DFT results

[SOGGA] CaPd4In2Sn in R-3m: ΔHf = -0.6 eV/atom
[LDA+SOC] BeTe in F-43m: average electron effective mass = 0.35 m_0
[MACE-MPA-0 (machine-learned potential)] MgAuSb in P63mc: V/N = 23 Å3/atom
[r2SCAN] Co7Ag in P-6m2: magnetic moment per atom = 1.5 μB per atom